* Mg₂InSbO₆ (No. 146): DFT-PBEsol elastic constant C13 94.92 GPa, elastic constant C33 248.3 GPa, elastic constant C44 78.51 GPa, Poisson's ratio (Hill average) 0.281
* Cr5Al (P4/mmm): DFT-PBEsol (remark: doubtful) elastic constant C13 109.6 GPa, elastic constant C33 326.4 GPa, elastic constant C44 113.1 GPa, largest spin moment on one atom 1.416 μB, Poisson's ratio (Hill average) 0.234, longitudinal speed of sound in a polycrystal 7.207 km/s
* AuCu₂Zn (No. 119): DFT-PBEsol elastic constant C13 141.1 GPa, elastic constant C33 188.1 GPa, elastic constant C44 59.09 GPa, Poisson's ratio (Hill average) 0.383, longitudinal speed of sound in a polycrystal 4.146 km/s, transverse speed of sound in a polycrystal 1.803 km/s
* IrCo₃Ni (No. 160): DFT-r2SCAN elastic constant C13 119.0 GPa, elastic constant C33 422.9 GPa, elastic constant C44 90.50 GPa, largest spin moment on one atom 2.037 μB, Poisson's ratio (Hill average) 0.282, longitudinal speed of sound in a polycrystal 5.737 km/s
* Ir₃Rh₅Co₈ (No. 156): DFT-PBEsol elastic constant C13 146.7 GPa, elastic constant C33 488.0 GPa, elastic constant C44 114.7 GPa, largest spin moment on one atom 1.813 μB, Poisson's ratio (Hill average) 0.277
* NbV4Fe5 (P4/mmm): DFT-r2SCAN (remark: doubtful) elastic constant C13 75.28 GPa, elastic constant C33 221.1 GPa, elastic constant C44 86.38 GPa, largest spin moment on one atom 2.493 μB, Poisson's ratio (Hill average) 0.226, longitudinal speed of sound in a polycrystal 5.631 km/s
* Fe₄Al₃ (No. 139): DFT-PBEsol elastic constant C13 124.5 GPa, elastic constant C33 189.5 GPa, elastic constant C44 118.7 GPa, largest spin moment on one atom 2.108 μB, Poisson's ratio (Hill average) 0.279, longitudinal speed of sound in a polycrystal 6.152 km/s
* ordered In₀.₅Al₀.₅Te (No. 160): DFT-PBEsol elastic constant C13 25.55 GPa, elastic constant C33 69.12 GPa, elastic constant C44 26.65 GPa, Poisson's ratio (Hill average) 0.261, longitudinal speed of sound in a polycrystal 3.467 km/s, transverse speed of sound in a polycrystal 1.972 km/s